Crystal & Symmetry & System & Method & Remark & Result \\
\hline
TaC & #225 & Ni impurity, element-rich limits at μ$_{i}$ = μ$_{i}$(pure element) or where a vacancy formation energy reaches zero, other compounds neglected & r²SCAN & not checked against measurements & equilibrium activation energy of diffusion as an interstitial, from its most stable site (Ta-rich) 5.21 eV; equilibrium activation energy of diffusion as an interstitial, from its most stable site (C-rich) 5.05 eV \\
the reaction Ir(Cp)* → Ir* + (Cp)* on Ir(211) & - & - & harmonic transition-state theory on r²SCAN+rVV10//rev-vdW-DF2 & the same calculation in rev-vdW-DF2 missed its lab check on barriers; no saddle, and the path may rise further & log10 of the forward rate constant in s⁻¹ (200 °C) 6.4; log10 of the forward rate constant in s⁻¹ (300 °C) 7.6; log10 of the forward rate constant in s⁻¹ (400 °C) 8.4; log10 of the backward rate constant in s⁻¹ (300 °C, per site at unit coverages) 7.4 \\
gas-phase dissociative ionization e⁻ + NiCp(OH) → Ni(OH) + Cp⁺ + 2 e⁻ & - & - & B2GP-PLYP-D3(BJ)//ωB97X-D3(BJ) & not checked against measurements; spin-contaminated; an electronic state is unsure & thermochemical threshold energy at 0 K 12.01 eV \\
the reaction NH* + O* → OH* + N* on Si-terminated C49-TiSi2(021) (axes a < c < b) & - & - & rev-vdW-DF2 & the barrier may be too low, as DFT didn't follow the whole path & N-H distance in the transition state (breaking bond) 1.45 Å; H-O distance in the transition state (forming bond) 1.11 Å; magnitude of the transition state's imaginary frequency (rigid slab) 614 cm-1; net Bader charge on the adsorbate in the transition state -2.55 e; zero-point correction to the forward barrier -0.11 eV \\
2H-MoSe2 (P63/mmc) with V on 12.5% of the Mo sites (2.0×10²¹ cm⁻³) & - & bulk layered crystal, periodic array of neutral dopants, at the undoped r2SCAN+rVV10 lattice, no spin-orbit coupling & LAK on r²SCAN+rVV10 geometries & not checked against measurements & mean energy of the majority-spin V d level in the valence band (above the valence band edge) -0.780 eV; bottom of the majority-spin V d level in the valence band (above the valence band edge) -1.09 eV; top of the majority-spin V d level in the valence band (above the valence band edge) -0.190 eV; filling of the majority-spin V d level in the valence band 96 %; share on V of the majority-spin V d level in the valence band 30 % \\
amorphous In-Ga-Zn oxide (In:Ga:Zn = 10:1:1) & - & O atom (bonded to 3 In and 1 Zn; 3.89 Å from the defect) at an O vacancy holding two H (charge +2; as one H on metal and a hydroxyl; the missing O was bonded to 3 In and 1 Zn; nearest metals In at 1.9 Å, In at 2.3 Å, Zn at 2.6 Å, In at 2.8 Å and In at 3.4 Å) & LAK on r²SCAN geometries & such values missed their lab check; a learned potential made the glass & quadrupole coupling C_Q of ¹⁷O -1.05 MHz \\
amorphous HfO$_{2}$ with 6.7×10¹⁴ OH/cm² & - & reaction Hf(NMe2)4 → HfC8H24N4(H)* (in which the surface's O-H bond parts, with what it took from the surface in brackets; Hf(NMe2)4 = tetrakis(dimethylamido)hafnium) at a full inhibitor layer of butanethiol (bound by BuSH + OH* → C4H9S* + H2O; 3.3 per nm²), less one molecule per cell,, 1.19 nm² supercell & rev-vdW-DF2//r²SCAN+rVV10 & not checked against measurements; from a constrained structure, not a true saddle; one patch of a glass that a learned potential made & transition-state energy (relative to the separated reactants) -0.71 eV; shift of the transition-state energy by the inhibitor (inhibited less uninhibited surface, each at its best site) 1.16 eV \\
first-order saddle point on the gas-phase ligand-exchange pathway from TiF$_{4}$ + SiCl$_{4}$ to TiClF$_{3}$ + SiCl$_{3}$F & - & singlet PES & ωB97X-D3(BJ) & - & Ti-F distance (breaking bond) 2.05 Å; Ti-F Mayer bond order (breaking bond) 0.33; Si-Cl distance (breaking bond) 2.34 Å; Si-Cl Mayer bond order (breaking bond) 0.63; Ti-Cl distance (forming bond) 2.37 Å; Ti-Cl Mayer bond order (forming bond) 0.68 \\